Calculated properties

Ge, Vac$_\text{Ge}$-H$_\text{i}$, at the measured lattice, charge 0, spin 1/2, about Cs symmetry, nucleus: Ge with 4 Ge at 2.44 to 2.49 Å, 5.89 Å from the atom with the most spin, mean of 2 alike
functional: hybrid DFT (HSE06)
remark: probably depends on the cell's size; sensitive to the k-mesh; rough, as it's sensitive to the k-mesh; the isotropic part lacks core polarization
principal ⁷³Ge hyperfine value (smallest in size): -6.92 MHz
principal ⁷³Ge hyperfine value (middle in size): -7.18 MHz
principal ⁷³Ge hyperfine value (largest in size): -13.5 MHz

zinc-blende Si$_{0.5}$Ge$_{0.5}$, point defect Cd$_\text{Si}$, an ordered alloy, charge -1, spin 1/2, about Cs symmetry, nucleus: Ge with 4 Si at 2.40 to 2.41 Å, 3.79 Å from the atom with the most spin, mean of 2 alike
functional: hybrid DFT (HSE06)
remark: sensitive to the k-mesh; the isotropic part lacks core polarization
principal ⁷³Ge hyperfine value (smallest in size): -5.06 MHz
principal ⁷³Ge hyperfine value (middle in size): -5.31 MHz
principal ⁷³Ge hyperfine value (largest in size): -11.8 MHz